{"formula": "ordered AlP0.5As0.5", "sg": "P-4m2, no. 115", "case": "uniaxial strain ∥ [110]: +1%", "xc": "PBEsol", "strain energy [meV per atom]": 0.511, "applied uniaxial stress (σ > 0 for tension) [GPa]": 0.791}
{"formula": "ordered ZrGe0.75Sn0.25", "sg": "P3m1, no. 156", "case": "(0001) in-plane biaxial strain of +2.4%", "xc": "PET-OMat-S (machine-learned potential)", "strain energy [meV per atom]": 8.338, "mean in-plane normal stress in the tension-positive convention [GPa]": 2.522}
{"formula": "Au5Cu3Sn8", "sg": "C2/m, no. 12", "case": "(001) in-plane biaxial strain of +0.75%", "xc": "MACE-MPA-0 (machine-learned potential)", "strain energy [meV per atom]": 0.580, "mean in-plane normal stress in the tension-positive convention [GPa]": 0.554}
{"formula": "Hf3CoRu2B3", "sg": "Amm2, no. 38", "case": "(100) in-plane biaxial strain of +2%", "xc": "MACE-MPA-0 (machine-learned potential)", "strain energy [meV per atom]": 11.92, "mean in-plane normal stress in the tension-positive convention [GPa]": 7.378}
{"formula": "Ti3C2", "sg": "R3m, no. 160", "case": "(0001) in-plane biaxial strain of +3%, no out-of-plane cell relaxation", "xc": "PET-OMat-S (machine-learned potential)", "strain energy [meV per atom]": 28.72, "mean in-plane normal stress in the tension-positive convention [GPa]": 11.92}
{"formula": "h-magnesia", "case": "+2.25% axial strain along [0001] at fixed cross-section", "xc": "AM05", "strain energy [meV per atom]": 4.042, "applied uniaxial stress (σ > 0 for tension) [GPa]": 4.884}
{"formula": "Ba2CaB2O6", "sg": "C2/m, no. 12", "case": "(001) in-plane biaxial strain of -3%", "xc": "PET-OMAD-S (machine-learned potential)", "strain energy [meV per atom]": 15.88, "mean in-plane normal stress in the tension-positive convention [GPa]": -6.351}
{"formula": "TaNbO5", "sg": "Pm, no. 6", "case": "uniaxial strain ∥ [001]: -0.75%", "xc": "CHGNet 0.3.0+D3(BJ) (machine-learned potential)", "remark": "doubtful", "strain energy [meV per atom]": 0.294, "applied uniaxial stress (σ > 0 for tension) [GPa]": -0.852}
{"formula": "ordered Ge0.75Si0.25", "sg": "P-4m2, no. 115", "case": "+1.5% axial strain along [100] at fixed cross-section", "xc": "PBE", "strain energy [meV per atom]": 2.265, "applied uniaxial stress (σ > 0 for tension) [GPa]": 2.051}
{"formula": "Mo6PbS8", "sg": "R-3", "case": "+1.5% biaxial strain in the (0001) plane", "xc": "SevenNet-0 (machine-learned potential)", "strain energy [meV per atom]": 2.358, "mean in-plane normal stress in the tension-positive convention [GPa]": 1.240}
{"formula": "B2AsSb", "sg": "P-4m2, no. 115", "case": "(001) in-plane biaxial strain of +2%, no out-of-plane cell relaxation", "xc": "LDA", "strain energy [meV per atom]": 11.03, "mean in-plane normal stress in the tension-positive convention [GPa]": 5.531}
{"formula": "Ti3SiSe8", "sg": "C2/m, no. 12", "case": "(100) in-plane biaxial strain of -2.4%", "xc": "PET-OMat-S (machine-learned potential)", "strain energy [meV per atom]": 9.139, "mean in-plane normal stress in the tension-positive convention [GPa]": -2.889}
{"formula": "CuAlCl2Br2", "sg": "Cm, no. 8", "case": "uniaxial strain ∥ [010]: +2%", "xc": "PET-OMat-S+D3(BJ) (machine-learned potential)", "strain energy [meV per atom]": 1.854, "applied uniaxial stress (σ > 0 for tension) [GPa]": 1.243}
{"formula": "δ-AuSn", "sg": "P6_3/mmc, no. 194", "case": "uniaxial strain ∥ [11-20]: +2%", "xc": "PET-MAD-S 1.6 (machine-learned potential)", "strain energy [meV per atom]": 1.557, "applied uniaxial stress (σ > 0 for tension) [GPa]": 0.980}
{"formula": "AlInO3", "sg": "R3c", "case": "+0.8% biaxial strain in the (0001) plane", "xc": "PBEsol", "strain energy [meV per atom]": 1.707, "mean in-plane normal stress in the tension-positive convention [GPa]": 3.608}
{"formula": "PdAu", "sg": "R-3m, no. 166", "case": "(0001) in-plane biaxial strain of +1.5%", "xc": "SevenNet-l3i5 (machine-learned potential)", "strain energy [meV per atom]": 4.498, "mean in-plane normal stress in the tension-positive convention [GPa]": 2.797}